DFT results

With optB88-vdW//r²SCAN+rVV10, we obtain for the reaction O-H* + SiH3(nBu) → O-SiH2(nBu)* + H2 (SiH3(nBu) = butylsilane) on amorphous Al<sub>2</sub>O<sub>3</sub> surface bearing 7.2 OH groups per nm² (1.11 nm² surface unit cell) (remark: not checked against measurements; one patch of a glass that a learned potential made; the slab has a lower form) a reaction energy before product desorption, relative to the separated reactants of -1.31 eV, an overall reaction energy, separated reactants to separated products of -1.17 eV and a ΔE<sub>des</sub> (gaseous product) of 0.14 eV.

Calculations on the reaction Mo(CO)6 → Mo(CO)5* + CO* at a full inhibitor layer of benzenethiol (bound by PhSH → C6H5* + S* + ½ H2; 2.0 per nm²) on bare Mo(110) (1.54 nm² cell) with r²SCAN+rVV10 yield a shorter reacting Mo-C distance at the transition state of 2.04 Å and a reacting Mo-C distance at the transition state (longer of two) of 2.52 Å.

With r2SCAN, we obtain for O vacancy with 2 added F atoms near the amorphous HfO<sub>2</sub>/amorphous InGa<sub>3</sub>Zn<sub>2</sub>O<sub>8</sub> interface (6.3 angstroms inside the InGa<sub>3</sub>Zn<sub>2</sub>O<sub>8</sub> (amorphous) from interface 1) (remark: one site in one model; not checked against measurements) a binding energy, positive = bound, referenced to 2 separate F interstitial atoms 5.4 Å into the amorphous InGa<sub>3</sub>Zn<sub>2</sub>O<sub>8</sub>, at E<sub>F</sub> = E<sub>C</sub>(a-InGa<sub>3</sub>Zn<sub>2</sub>O<sub>8</sub>) of 2.23 eV.

With rev-vdW-DF2//r²SCAN+rVV10, we obtain for the reaction O-H* + MgCp2 → O-Mg(C5H5)* + CpH (first ligand exchange) on hydroxylated β-Ga<sub>2</sub>O<sub>3</sub>(010) with a terminal-OH coverage of 5.8 per nm² and a bridging-OH coverage of 5.8 per nm² (surface cell area 1.37 nm²) (remark: not checked against measurements) a binding energy before reaction (negative if bound) of -1.42 eV, a reaction energy ΔE, separated reactants → separated products of -1.24 eV, an energy change from the separated reactants to the separated products, at the energetically preferred site found of -1.80 eV, an energy of reaction from isolated reactants to adsorbed products, before any product desorbs of -1.84 eV and a desorption energy of the volatile product of 0.59 eV.

With r2SCAN, we obtain for a Zn atom (bonded to 4 O; to 5 O without the defect; 2.80 Å from the defect) at an O vacancy holding one H (charge +1; as H on metal; the missing O was bonded to 1 In, 1 Ga and 2 Zn; nearest metals Ga at 1.9 Å, In at 2.3 Å, Zn at 2.6 Å, Zn at 3.1 Å and In at 3.6 Å) in InGaZnO<sub>4</sub> in the amorphous phase (remark: not checked against measurements; a learned potential made the glass; includes a lasting rearrangement of the glass; without the cell's charged background, about 0.2 eV higher per unit of positive charge; with the core hole its sign may differ) a Zn 1s binding energy shift in the initial-state approximation, relative to the Zn mean in the pristine film of 0.32 eV and a defect-induced initial-state shift in the Zn 1s binding energy of the same atom of 0.29 eV.

With LDA, we obtain for HfO<sub>2</sub> (polar orthorhombic Pca2₁) doped with Al on 6.25% of the cation sublattice and charge-balanced by vacancies on 1.56% of O sites ((111) layer biaxially strained by -2%, one Hf<sub>30</sub>Al<sub>2</sub>O<sub>63</sub> quasirandom cell, no configurational averaging) (remark: not checked against measurements; the polar phase is strongly distorted) a cell parameter a of 5.136 Å, a unit-cell dimension along the b axis of 4.972 Å and a unit-cell parameter c of 4.984 Å.

With r2SCAN, we obtain for S on Si's site next to interstitial N in diamond cubic Si (Fd-3m) (net spin 0 μB at charge +1 and 1 μB at charge 0) (remark: depends on the cell's size; such values missed their lab check) a full width at half maximum of the emission band at 0 K for hole capture at charge 0 of 0.06 eV.

With r2SCAN, we obtain for the Σ73 (1 1 12)[1-10] symmetric tilt grain boundary in bcc Ta (remark: this method missed its lab check) an E<sub>GB</sub> of 0.966 J m-2 and an excess volume per unit area of 0.05 Å.

With transition-state theory on optB88-vdW//r²SCAN+rVV10, we obtain for the reaction CoCp(CO)2 → Co(C5H5)(CO)* + CO (CoCp(CO)2 = dicarbonyl(cyclopentadienyl)cobalt) at a full inhibitor layer of bis(dimethylamino)dimethylsilane (bound by SiMe2(NMe2)2 + H* → SiC4H12N* + C2H7N; 0.7 per nm²) on methylated amorphous SiO2 (a model of SiOCH), with 2.8 Si-CH3 and 1.4 OH per nm² (1.45 nm² cell, gas at 10 Pa) (remark: not checked against measurements; one patch of a glass that a learned potential made; the slab may have a lower form; with estimated vibrations) a log10 of the rate constant from the adsorbed state in s⁻¹ at 250 °C of -10.6.

Calculations on MgCu2-type HfMo<sub>2</sub> ((110)-oriented single crystal, current in the (110) plane at 90° to [1-10], completely diffuse boundary scattering at the surfaces) with r²SCAN + a Boltzmann size-effect model (remark: not checked against measurements; its bulk resistivity comes from a calculation that missed its lab check) yield a film resistivity ρ at t = 5 nm, T = 295 K of 25.4 μΩ cm, a film resistivity ρ at t = 10 nm, T = 295 K of 18.8 μΩ cm and a film resistivity ρ at t = 20 nm, T = 295 K of 15.2 μΩ cm.

Calculations on randomly distributed Ru vacancies in RuAl (Pm-3m, No. 221) (c = 6.1/100 per lattice site, or 12% relative to Ru sites only) with r²SCAN on PBEsol geometries yield a density of states at the Fermi level of 0.71 states/(eV atom).

Calculations on gaseous CaMe2 (name: dimethylcalcium) with ωB97M-V without VV10//ωB97X-D3(BJ) yield a dipole moment of 4.08 D.